First-principles data

O/TiN(100) at a coverage of 8.4 atoms/nm² on the initially bare surface, recoil ejection of Ti from the surface, Ti kicked along the outward surface normal with 19.31 eV, bonded by 1 Ti-N and 4 Ti-O bonds, 0.25 Å beneath the topmost atom, 0.71 nm² supercell, T = 0 K, single trajectory | r2SCAN molecular dynamics | local magnetic moment in the atomic spheres of the Ti at 6.19 fs: 0.00 μ_B | local magnetic moment in the atomic spheres of the Ti at 12.76 fs: 0.83 μ_B | local magnetic moment in the atomic spheres of the Ti at 18.77 fs: 1.18 μ_B | local magnetic moment in the atomic spheres of the Ti at 27.25 fs: 1.73 μ_B | local magnetic moment in the atomic spheres of the Ti at 37.78 fs: 2.02 μ_B | local magnetic moment in the atomic spheres of the Ti at 48.25 fs: 2.14 μ_B